{"compound": "ZnInGaO4", "space_group": "R3m", "system": "Ti on Zn's site, in the growth that favours it most, with chemical potentials relative to the elements of -3.92 eV for Ti and -0.21 eV for Zn", "method": "r²SCAN with HSE06 band edges", "remark": "not checked against measurements", "formation energy with Fermi level at valence band top (charge +2) [eV]": -5.55, "formation energy with Fermi level in mid gap [eV]": -2.52}
{"compound": "amorphous TiO2 film surface with an areal OH density of 4.1/nm²", "system": "reaction [C2H5O]* + Hf(NMe2)4 → NMe2* + [C2H5O]Hf(NMe2)3 (Hf(NMe2)4 = tetrakis(dimethylamido)hafnium) at a full inhibitor layer of ethanol (bound by EtOH + OH* → C2H5O* + H2O; 4.1 per nm²), lateral cell area 1.46 nm², under 10 Pa of gas", "method": "transition-state theory on HSE06-D3(BJ)//r²SCAN+rVV10", "remark": "not checked against measurements; no saddle was found; one patch of a glass that a learned potential made; the adsorbed product is only the whole precursor, with a bridging ligand; the products lie above the transition state; with estimated vibrations", "log10 of the net rate per site in s⁻¹, ignoring competing reactions (150 °C)": 3.8, "log10 of the net rate per site in s⁻¹, ignoring competing reactions (250 °C)": 3.8, "log10 of the net rate per site in s⁻¹, ignoring competing reactions (350 °C)": 3.7}
{"compound": "gaseous MoCp2(NH2)2", "system": "name: diamidobis(cyclopentadienyl)molybdenum", "method": "PBE0-D3(BJ)//ωB97X-D3(BJ)", "remark": "not checked against measurements; a ground state's spin is unsure", "adiabatic electron affinity [eV]": 0.40, "anion vertical detachment energy [eV]": 1.04}
{"compound": "(111)-oriented Si slab terminated with one H per top atom and then given 5.2 F-for-H substitutions per nm²", "system": "recoil ejection of SiF from the surface, center-of-mass impulse on SiF along the outward normal, with its Si atom 1.62 Å below the highest atom and 3 Si-Si bonds to the substrate, cell area 1.15 nm², T = 0 K", "method": "RPBE on r²SCAN geometries", "remark": "the same calculation in r2SCAN missed its lab check on differences between elements' cohesive energies", "frozen-atom removal energy (to take neutral SiF far away with every atom frozen) [eV]": 5.29}
{"compound": "tetragonal tin(II) oxide", "system": "hafnium substituting for tin", "method": "HSE06", "remark": "this charge state isn't settled", "distance from the Hf atom to its nearest neighbour, O (charge +2) [Å]": 2.03, "displacement of the Hf atom from the lattice site (charge +2) [Å]": 0.16, "distance from the Hf atom to its nearest neighbour, O (charge +1) [Å]": 2.04, "displacement of the Hf atom from the lattice site (charge +1) [Å]": 0.24}
{"compound": "HfO2(-111) (monoclinic, chlorinated surface, 9.2 Cl/nm²)", "system": "reaction Hf* + 4 Cl* + 3 HBr(g) → Hf vacancy + HfClBr3(g) + 3 HCl(g) at a top Hf atom (originally bonded to 4 O and 3 Cl), 1.31 nm² surface cell", "method": "r²SCAN+rVV10", "remark": "this method missed its lab check on which materials etch; includes the strain of a crowded layer; may include a rearrangement of the surface", "overall reaction energy per atom removed [eV]": 1.51}
{"compound": "clean tungsten (110) surface", "system": "reaction C2H3O2* → CH3* + CO2 at a full inhibitor layer of acetic acid (bound by AcOH → C2H3O2* + ½ H2; 7.4 per nm²), 1.48 nm² supercell", "method": "transition-state theory on optB88-vdW//r²SCAN+rVV10", "remark": "r2SCAN+rVV10 missed its lab check on layers' densities and losses; a higher saddle may lie on the way; with estimated vibrations", "Arrhenius activation energy of the forward reaction (250 °C) [eV]": 3.28, "log10 of the rate constant of the forward reaction in s⁻¹ (250 °C)": -18.3, "log10 of the reverse rate constant in s⁻¹ (250 °C)": 10.3}
{"compound": "amorphous Al2O3 film surface with an areal OH density of 7.2/nm²", "system": "reaction [C6H6N]* + WF6 → F* + [C6H6N]WF5 at a full inhibitor layer of aniline (bound by aniline + OH* → C6H6N* + H2O; 4.5 per nm²), lateral cell area 1.11 nm², under 10 Pa of gas", "method": "transition-state theory on optB88-vdW//r²SCAN+rVV10", "remark": "not checked against measurements; from a constrained structure, not a true saddle; one patch of a glass that a learned potential made; the slab has a lower form; the top may be a constrained point on the way into the layer; with estimated vibrations", "log10 of the net rate per site in s⁻¹, ignoring competing reactions (250 °C)": -14.1, "log10 of the net rate per site in s⁻¹, ignoring competing reactions (400 °C)": -11.1, "log10 of the net rate per site in s⁻¹, ignoring competing reactions (550 °C)": -9.1}